Simulation summary

According to PBEsol, Mg$_{3}$CoSi$_{2}$O$_{8}$ in #26 has a maximum spin magnetic moment on a single atom of 2.592 μB. According to PBEsol, Mn2Fe2PtNi3 in Amm2 (+1% uniaxial strain along [100], other dimensions held) has a mean NN distance of 2.500 Å, a minimum first-shell distance around Mn of 2.493 Å and a maximum first-shell Mn–neighbour separation r$_{max}$ of 2.656 Å. At the PBE level, BaSnHf$_{2}$O$_{6}$ in #38 (uniaxial [100] strain of +1.5%, laterally clamped) shows a theoretical lowest direct bandgap of 3.450 eV. At the PBEsol level, SrEuTi2O6 in Fm-3m (at 9 GPa) shows a theoretical band gap of 0.0 eV. At the PET-OMat-S+D3(BJ) (machine-learned potential) level, Mg$_{4}$Te$_{3}$S in #8 shows a K$_{0}$ of 40 GPa. At the PET-MAD-S 1.6 (machine-learned potential) level, NaLiFe$_{2}$P$_{2}$ in #99 (biaxial ε$_{∥}$ = -1%, (001) plane) shows a strain energy of 1.549 meV/atom and an average in-plane stress (tensile positive) of -1.605 GPa. According to revPBE+D3(BJ), In$_{6}$AlP$_{7}$ in #160 has a formation energy per atom of -0.2 eV per atom. At the PBE level, Ba$_{2}$TiPbO$_{6}$ in #123 shows a density of states at the Fermi level of 0.023 states/eV per atom, an isotropic shear modulus μ (Hill approximation) of 77.94 GPa, a Young's modulus (Voigt–Reuss–Hill average) of 192.9 GPa, an elastic stiffness constant C$_{11}$ of 230.6 GPa, an elastic stiffness constant C$_{12}$ of 72.78 GPa and an elastic stiffness constant C$_{13}$ of 68.06 GPa. At the PET-OMat-S (machine-learned potential) level, InGa$_{2}$N$_{3}$ in #156 (biaxial ε$_{∥}$ = +1%, (0001) plane) shows a volume per atom of 13 A^3/atom. According to PET-OMat-S (machine-learned potential), ThSb in #221 (remark: without LO-TO splitting) has a highest optical phonon frequency at Γ of 112 cm-1. According to r2SCAN, YBiSc8Ga2N12 in C2/m has a Bi-site bond length averaged over the 6 nearest neighbours of 2.358 Å. At the PBE level, LaFe$_{4}$Si$_{2}$ in #58 shows a magnetization M of 1.0 Bohr magnetons per atom.